FeCoNi2 in I4/mmm by r2SCAN meta-GGA → average Bader charge of Fe 0.42 e, average Bader charge of Co 0.05 e, average Bader charge of Ni -0.23 e